{"compound": "CsMo20Sb8P16", "space_group": "P-6m2", "method": "r²SCAN+rVV10", "calculated energy band gap [eV]": 0.00}
{"compound": "LiSr4SiS4", "space_group": "Pban", "method": "HSE06", "calculated energy band gap [eV]": 1.53}